First-principles data

Task: estimate the ωB97M-V/SMD//B3LYP-D4 result for the first transition state in the aqueous cleavage of the Si-N bond of Si(NHSiH3)2(OH)-NHSiH3 (a cluster model of silicon nitride) by acetic acid (3 further explicit waters, etchant at 1 mol/L, associative path; at this point: Si-O forms).
Answer: Si-N WBO (bond to leaving group) 0.54, IAO partial charge of the central Si 1.78 e, IAO-derived partial atomic charge on the N being displaced -0.94 e and Si-O Wiberg bond order (forming bond) 0.09

Q: What does ωB97M-V/SMD//B3LYP-D4 give for the first intermediate in the aqueous cleavage of the Si-N bond of Si(NH2)F2-N(SiH3)2 (a cluster model of silicon nitride) by HF with H3PO4 (3 further explicit waters, etchant at 1 mol/L, its parts already together, associative path; at this point: adduct)?
A: The Si-N WBO (bond to leaving group) is 0.78, the IAO partial charge of the central Si is 1.96 e and the IAO-derived partial atomic charge on the N being displaced is -1.32 e.

Q: What does ωB97M-V/SMD//B3LYP-D4 give for the second intermediate in the aqueous cleavage of the Si-N bond of Si(NH2)3-NHBH2 (a cluster model of SiBN) by water (helped by H3PO4) (3 further explicit waters, etchant at 1 mol/L, associative path; at this point: adduct)?
A: The Si-N WBO (bond to leaving group) is 0.67, the IAO partial charge of the central Si is 1.76 e, the IAO-derived partial atomic charge on the N being displaced is -0.95 e and the bond order (Wiberg) of the new Si–O linkage is 0.75.

Q: What does ωB97M-V/SMD//B3LYP-D4 give for intermediate no. 3 in the aqueous H3PO4 reaction that cleaves the Si-N bond of SiF3-NHCH3, a SiCN cluster model (3 further explicit waters, etchant at 1 mol/L, associative path; at this point: adduct)?
A: The Si-N WBO (bond to leaving group) is 0.46, the IAO partial charge of the central Si is 1.94 e and the IAO-derived partial atomic charge on the N being displaced is -0.62 e.

Task: estimate the ωB97M-V/SMD//B3LYP-D4 result for transition state 2 of the Si(OH)3-NHSiH3 + OH⁻ reaction in water (Si-N cleavage, silicon nitride cluster model) (6 further explicit waters, etchant at 1 mol/L, associative path; at this point: 2 H transfers).
Answer: Si-N WBO (bond to leaving group) 0.50, IAO partial charge of the central Si 1.82 e and IAO-derived partial atomic charge on the N being displaced -1.05 e

Task: estimate the ωB97M-V/SMD//B3LYP-D4 result for the second intermediate in the aqueous cleavage of the Si-N bond of Si(NH2)(OH)2-N(SiH3)2 (a cluster model of silicon nitride) by HF with HCl (3 further explicit waters, etchant at 1 mol/L, its parts already together, associative path; at this point: adduct).
Answer: Si-N WBO (bond to leaving group) 0.43, IAO partial charge of the central Si 1.88 e, IAO-derived partial atomic charge on the N being displaced -1.10 e and bond order (Wiberg) of the new Si–F linkage 0.57

Q: What does ωB97M-V/SMD//B3LYP-D4 give for transition state 1 of the Si(CH3)(NH2)2-NHSiH3 + H2PO4⁻ reaction in water (Si–N scission, cluster model of SiCN) (3 further explicit waters, etchant at 1 mol/L, associative path; at this point: Si-O forms)?
A: The Si-N WBO (bond to leaving group) is 0.80, the IAO partial charge of the central Si is 1.64 e, the IAO-derived partial atomic charge on the N being displaced is -1.17 e and the Si-O Wiberg bond order (forming bond) is 0.23.

Task: estimate the ωB97M-V/SMD//B3LYP-D4 result for the third intermediate in the aqueous cleavage of the Si-N bond of SiF2-NH in the ring SiF2NH(SiH2NH)3 (a cluster model of silicon nitride) by HF2⁻ (3 further explicit waters, etchant at 1 mol/L, associative path; at this point: adduct).
Answer: Si-N WBO (bond to leaving group) 0.56, IAO partial charge of the central Si 1.94 e and IAO-derived partial atomic charge on the N being displaced -1.00 e

Task: estimate the ωB97M-V/SMD//B3LYP-D4 result for intermediate no. 3 in the aqueous HF reaction that cleaves the Si-N bond of Si(NH2)2(OH)-NHSiH3, a silicon-nitride cluster model (6 further explicit waters, etchant at 1 mol/L, associative path; at this point: adduct).
Answer: Si-N WBO (bond to leaving group) 0.78, IAO partial charge of the central Si 1.78 e and IAO-derived partial atomic charge on the N being displaced -1.18 e

Task: estimate the ωB97M-V/SMD//B3LYP-D4 result for the second reaction intermediate (IM2) in the aqueous-phase Si–N scission of the SiCN model cluster SiF3-NHSi(CH3)3 by H3PO4 (3 further explicit waters, etchant at 1 mol/L, associative path; at this point: adduct).
Answer: Si-N WBO (bond to leaving group) 0.50, IAO partial charge of the central Si 2.01 e, IAO-derived partial atomic charge on the N being displaced -0.93 e and bond order (Wiberg) of the new Si–O linkage 0.65

Q: What does ωB97M-V/SMD//B3LYP-D4 give for the first intermediate in the aqueous cleavage of the Si-N bond of Si(NHSiH3)(NH2)2-NHSiH3 (a cluster model of silicon nitride) by HF with H3PO4 (3 further explicit waters, etchant at 1 mol/L, its parts already together, associative path; at this point: adduct)?
A: The Si-N WBO (bond to leaving group) is 0.76, the IAO partial charge of the central Si is 1.78 e, the IAO-derived partial atomic charge on the N being displaced is -1.16 e and the bond order (Wiberg) of the new Si–F linkage is 0.47.

Q: What does ωB97M-V/SMD//B3LYP-D4 give for the fourth transition state in the aqueous cleavage of the Si-N bond of SiCl(OH)2-NHSiH3 (a cluster model of nitride with leftover Cl) by HF with H3PO4 (3 further explicit waters, etchant at 1 mol/L, its parts already together, associative path; at this point: Si-O breaks)?
A: The Si-N WBO (bond to leaving group) is 0.50, the IAO partial charge of the central Si is 1.73 e and the IAO-derived partial atomic charge on the N being displaced is -0.93 e.